First-principles data

## Ga₄In₂Te₅Se, iodine on the tellurium site (site 3 of 5) in a sheet, 1 out of 15
DFT (LDA) results
remark: doubtful: it includes the strain energy of another functional's geometry
substitution energy E_sub: 0.20 eV